Formula & System & Method & Remark & Result \\
\hline
model SiOCH: methylated a-SiO$_{2}$, 2.8 Si-CH$_{3}$ nm⁻², 1.4 OH nm⁻² & H2O adsorbed on a full inhibitor layer of acetic acid (bound by AcOH + OH* → C2H3O2* + H2O; 0.7 per nm²), 1.45 nm² cell & transition-state theory on r2SCAN+rVV10 & this method missed its lab check on layers' densities and losses; one patch of a glass that a learned potential made; the slab may have a lower form & Arrhenius E$_{a}$ for molecular desorption at 250 °C 0.41 eV; log10 of the pre-exponential for desorption of the adsorbed molecule without reaction, in s⁻¹, at 250 °C 15.2; log10 of the first-order rate constant for molecular desorption in s⁻¹ at 150 °C 10.3; log10 of the first-order rate constant for molecular desorption in s⁻¹ at 250 °C 11.3; log10 of the first-order rate constant for molecular desorption in s⁻¹ at 350 °C 11.9; log10 of the first-order rate constant for molecular desorption in s⁻¹ at 450 °C 12.3 \\
amorphous Si$_{3}$N$_{4}$ with 4.3×10¹⁴ cm⁻² NH$_{2}$ and 4.3×10¹⁴ cm⁻² NH & Mo(CO)6 adsorbed on a full inhibitor layer of trichloro(propyl)silane (bound by Si(nPr)Cl3 + H* → SiC3H7Cl2* + HCl; 2.6 per nm²), 1.16 nm² cell & transition-state theory on ωB97M-V//r2SCAN+rVV10 & not checked against measurements; one patch of a glass that a learned potential made; the slab has a lower form; with estimated vibrations & Arrhenius E$_{a}$ for molecular desorption at 250 °C 0.56 eV; log10 of the first-order rate constant for molecular desorption in s⁻¹ at 150 °C 9.7; log10 of the first-order rate constant for molecular desorption in s⁻¹ at 250 °C 11.0; log10 of the first-order rate constant for molecular desorption in s⁻¹ at 350 °C 11.8 \\
amorphous Al$_{2}$O$_{3}$ film surface with an areal OH density of 7.2/nm² & tetrakis(dimethylamido)molybdenum adsorbed on a full inhibitor layer of bis(dimethylamino)dimethylsilane (bound by SiMe2(NMe2)2 + H* → SiC4H12N* + C2H7N; 1.8 per nm²), less one molecule per cell,, 1.11 nm² cell & transition-state theory on r2SCAN+rVV10 & not checked against measurements; its electronic state is in doubt; one patch of a glass that a learned potential made; the slab has a lower form; with estimated vibrations & Arrhenius E$_{a}$ for molecular desorption at 250 °C 1.43 eV; log10 of the pre-exponential for desorption of the adsorbed molecule without reaction, in s⁻¹, at 250 °C 23.1; log10 of the first-order rate constant for molecular desorption in s⁻¹ at 150 °C 6.1; log10 of the first-order rate constant for molecular desorption in s⁻¹ at 250 °C 9.3; log10 of the first-order rate constant for molecular desorption in s⁻¹ at 350 °C 11.5 \\
bare Ru(0001) & HfI4 adsorbed on a full inhibitor layer of butylphosphonic acid (bound by BuPO3H2 → PC4H10O3* + ½ H2; 5.7 per nm²), 1.57 nm² cell & transition-state theory on rev-vdW-DF2//r2SCAN+rVV10 & not checked against measurements; the reference layer relaxed to a lower form; with estimated vibrations & Arrhenius E$_{a}$ for molecular desorption at 250 °C 0.49 eV; log10 of the first-order rate constant for molecular desorption in s⁻¹ at 150 °C 11.9; log10 of the first-order rate constant for molecular desorption in s⁻¹ at 250 °C 13.0 \\
amorphous HfO$_{2}$ film surface with an areal OH density of 6.7/nm² & methoxo(methyl)bis(methylcyclopentadienyl)hafnium adsorbed on a full inhibitor layer of bis(dimethylamino)dimethylsilane (bound by SiMe2(NMe2)2 + H* → SiC4H12N* + C2H7N; 1.7 per nm²), less one molecule per cell,, 1.19 nm² cell & transition-state theory on rev-vdW-DF2//r2SCAN+rVV10 & not checked against measurements; one patch of a glass that a learned potential made; with estimated vibrations & Arrhenius E$_{a}$ for molecular desorption at 250 °C 1.11 eV; log10 of the first-order rate constant for molecular desorption in s⁻¹ at 150 °C 5.5; log10 of the first-order rate constant for molecular desorption in s⁻¹ at 250 °C 8.0; log10 of the first-order rate constant for molecular desorption in s⁻¹ at 350 °C 9.7 \\
bare (110) face of molybdenum & MoO2Cl2 adsorbed on a full inhibitor layer of benzaldehyde (bound by benzaldehyde → C7H5O* + ½ H2; 2.0 per nm²), 1.54 nm² cell & transition-state theory on optB88-vdW//r2SCAN+rVV10 & not checked against measurements; with estimated vibrations & Arrhenius E$_{a}$ for molecular desorption at 400 °C 2.08 eV; log10 of the first-order rate constant for molecular desorption in s⁻¹ at 250 °C -2.0; log10 of the first-order rate constant for molecular desorption in s⁻¹ at 400 °C 2.6; log10 of the first-order rate constant for molecular desorption in s⁻¹ at 550 °C 5.4 \\
bare (110) face of tungsten & bis(acetylacetonato)dioxomolybdenum adsorbed on a full inhibitor layer of aniline (bound by aniline → C6H6N* + ½ H2; 2.0 per nm²), less one molecule per cell,, 1.48 nm² cell & transition-state theory on optB88-vdW//r2SCAN+rVV10 & not checked against measurements; with estimated vibrations & Arrhenius E$_{a}$ for molecular desorption at 250 °C 5.44 eV; log10 of the first-order rate constant for molecular desorption in s⁻¹ at 150 °C -41.9; log10 of the first-order rate constant for molecular desorption in s⁻¹ at 250 °C -29.5; log10 of the first-order rate constant for molecular desorption in s⁻¹ at 350 °C -21.1 \\